Crystal  Space group  System  Method  Remark  Result
PbCdI4 (lead cadmium iodide)  P4/mmm  -  LDA  without LO-TO splitting  maximum zone-center phonon frequency (no LO-TO splitting) 113 cm-1
NbW3Se8 (niobium tungsten selenide)  Pmm2  -2% uniaxial strain along [100]  optB88-vdW  -  DOS within ~0.4 eV of EF 0.266 states/eV per atom
PtNi3GeSi3  Pm  -0.8% biaxial strain in the (001) plane  PBE  -  mean atomic volume 13 Å³ per atom
ScIn2Sb2As  P-6m2  -  PBE+D3(BJ)  -  mean atomic volume 33 Å³ per atom